DFT results

Within LAK on r2SCAN geometries, an O atom (bonded to 3 In and 1 Zn; 3.48 Å from the defect) at an O vacancy holding one H (charge -1; as H on metal; the missing O was bonded to 3 In and 1 Ga; nearest metals In at 1.6 Å, In at 1.8 Å, In at 2.2 Å, Zn at 3.5 Å and Ga at 3.6 Å) in a-InGaZnO$_{4}$ (remark: such values missed their lab check; a learned potential made the glass; metals trap two of the electrons, and in HSE06 such forms are almost never as stable as charge +1) is found to have a quadrupole coupling C_Q of ¹⁷O of 1.73 MHz.
Within PBEsol, the band of the Al-F stretch of F bonded to Al (mixed with the motion of the slab's own bonds; 7 modes per cell) on fluorinated α-Al2O3(0001), with 5.1 terminal F and 5.1 bridging F per nm² (1.4 nm² per periodic cell) is found to have a mean length of the stretching bonds of 1.636 Å.
The migration of a lattice Si atom into a neighboring V_Si site in LuSi in Cmcm (migration path of 3.75 Å, initial-to-final site vector (0, 0, -1) in crystal coordinates) was studied in r2SCAN + a wind-force scattering model (remark: this method missed its lab check; its sign is often wrong in transition metals), where its electron-wind coefficient K, the wind's effective charge times the resistivity (negative if pushed along the electron flow) (current along the jump) equals -141 μΩ cm.
A Sn atom (in C8H25N4Sn; bonded to 4 N, and to 2 O of the surface) of reacted Sn(NMe2)4 (turned into C8H25N4Sn (with H from the slab, on Hf and O)) on HfO$_{2}$($\bar{1}$11) (monoclinic, hydroxylated, 2.3 terminal OH nm⁻² + 2.3 bridging OH nm⁻²) (coverage 0.76 × 10¹⁴ cm⁻²) was studied in PBEsol ΔSCF on r2SCAN+rVV10 geometries (remark: its lab check passed, but had no case like this; its calibration, in a metal, may not carry over; other products may be lower), where its core-level Sn 3d5/2 binding energy (from the vacuum level of the adsorbate-free surface, calibrated to one measured line) equals 491.65 eV.
Within r2SCAN, a Ga atom (bonded to 5 O; 3.48 Å from the defect) at interstitial H (charge +1; as a hydroxyl; nearest metals In at 2.6 Å, Ga at 2.6 Å, In at 2.7 Å, Ga at 2.8 Å and In at 2.8 Å) in amorphous In-Ga-Zn-O (In:Ga:Zn = 2:1:1) (remark: such values missed their lab check; a learned potential made the glass) is found to have a quadrupole coupling C_Q of ⁷¹Ga of -7.8 MHz and a field-gradient asymmetry η of 0.73.
Within harmonic transition-state theory on r2SCAN+rVV10//rev-vdW-DF2, the reaction AlH(Me-amd)* → Al(Me-amd)* + H* on Co(0001) (Me-amd: N,N'-dimethylacetamidinate) (remark: the same calculation in rev-vdW-DF2 missed its lab check on barriers) is found to have a log10 of the forward rate constant in s⁻¹ (200 °C) of 4.0, a log10 of the forward rate constant in s⁻¹ (300 °C) of 5.3, a log10 of the forward rate constant in s⁻¹ (400 °C) of 6.2 and a log10 of the backward rate constant in s⁻¹ (300 °C, per site at unit coverages) of 4.0.
The reaction Si-N + HF → Si-F + H-N of one molecule with one Si-N bond in Si$_{2}$N$_{2}$O (amorphous) (one bond chosen for a low-lying TS, d(Si–N) = 1.75 Å, ∠Si–N–Si = 115° and 154° from this bond, 4 N on the attacked Si, 3 Si on the leaving N) was studied in PBE0-D3(BJ) on r2SCAN+rVV10 geometries (remark: the same calculation in r2SCAN+rVV10 missed its lab check on reaction energies; a learned potential made the glass; the attacked bond doesn't fully break), where its reaction energy (from the free gas and the empty glass, negative if favourable) equals -0.15 eV.
Al on Mo's site in Al8Mo3 in C2/m (site of multiplicity 4 and symmetry m, cell with β = 101°) was studied in r2SCAN + dilute-defect thermodynamics with r2SCAN vibrations (remark: not checked against measurements; uses lower magnetic states in which it wasn't relaxed), where its log10 of the equilibrium concentration per lattice site at 400 °C (stoichiometric crystal) equals -14.5, its log10 of the equilibrium concentration per lattice site at 400 °C (0.2 at.% excess Al) equals -2.7 and its log10 of the equilibrium concentration per lattice site at 400 °C (0.2 at.% excess Mo) equals -25.3.
The etch step (*O)3Si(OH) + HI(g) → (*O)3SiI + H2O(g) (HI replacing OH) on SiO$_{2}$(101) (α-cristobalite) with a surface hydroxyl density of 4.9 nm⁻² in the form of single silanols (1.63 nm² slab cell) was studied in rev-vdW-DF2//r2SCAN+rVV10 (remark: r2SCAN+rVV10 missed its lab check on barriers), where its activation barrier (from the adsorbed state) equals 0.96 eV, its transition-state energy (relative to the separated reactants) equals 0.69 eV and its reverse barrier (from the adsorbed products) equals 0.76 eV.
Within scalar-relativistic r2SCAN, a free pair of neutral germanium and tungsten atoms (interaction energy as a fraction of the bare internuclear repulsion, lowest state identified) (remark: not checked against measurements; lacks spin-orbit coupling, which matters here) is found to have a screening function (1.6 Å apart) of 0.000457, a screening function (1.8 Å apart) of 9.77e-05, a screening function (2 Å apart) of -7.26e-05 and a screening function (2.2 Å apart) of -0.000155.
Cr on the Ti site (Cr$_{\mathrm{Ti}}$) in rutile TiO$_{2}$ in P4$_{2}$/mnm (under the most favourable growth conditions for the dopant, Δμ_Cr = -4.49 eV and Δμ_Ti = -7.76 eV relative to the elemental phases) was studied in r2SCAN with HSE06 band edges (remark: not checked against measurements), where its formation energy with Fermi level at valence band top (charge +2) equals -1.45 eV, its formation energy with Fermi level at valence band top (charge +1) equals -0.60 eV, its formation energy with Fermi level at valence band top (charge 0) equals 0.51 eV, its formation energy with Fermi level at valence band top (charge -1) equals 1.88 eV and its formation energy with Fermi level in mid gap equals 0.19 eV.
Within detailed balance with unit sticking on rev-vdW-DF2, CH$_{2}$C(OH)CHCO* on Ni(111) (remark: this method missed its lab check on binding energies) is found to have a log10 of the desorption rate constant in s⁻¹ (200 °C) of -6.9, a log10 of the desorption rate constant in s⁻¹ (300 °C) of -2.3 and a log10 of the desorption rate constant in s⁻¹ (400 °C) of 0.8.
the reaction [Ga(H$_{2}$O)$_{6}$]³⁺ + C$_{2}$H$_{3}$O$_{2}$⁻ ⇌ [Ga(C$_{2}$H$_{3}$O$_{2}$)(H$_{2}$O)$_{5}$]²⁺ + H$_{2}$O in aqueous solution (ligand, in any protonation state: acetate) was studied in r2SCAN-D4/SMD//B3LYP-D4 with no outer waters (remark: the same calculation in ωB97M-V/SMD missed its lab check; the method's mean absolute error on like measurements is 8.8 log units), where its log10 of the binding constant at 25 °C equals 15.3.
the loss of one H atom from adsorbed CH$_{3}$CH$_{2}$CHCH$_{2}$ to the Rh(111) surface, leaving CH$_{3}$CHCHCH$_{2}$* and H* was studied in RPBE//rev-vdW-DF2 (remark: not checked against measurements), where its reaction energy (each species adsorbed separately) equals -0.38 eV.
Within HSE06, interstitial H near the interface of Al2O3 on GaN(0001) (3.7 Å into the amorphous Al2O3 from interface 1, the Ga face, (0001), of GaN against Al2O3, bonded to 1 O at charge +1, bonded to 2 Al at charge -1) (remark: one site in one model; one charge is only metastable; its depth differs with its charge; this method missed its lab check; includes rebonding) is found to have a mass-weighted displacement ΔQ between the charge states (+1/0) of 5.7 amu^½ Å.
Within r2SCAN, an In atom (bonded to 7 O at 2.13 to 2.62 Å) in a-InGaO (In:Ga = 3:1) (non-defective cell, melt-quench realization 3) (remark: such values missed their lab check, which had only other elements; a learned potential made the glass) is found to have a quadrupole coupling C_Q of ¹¹⁵In of -132 MHz and a field-gradient asymmetry η of 0.22.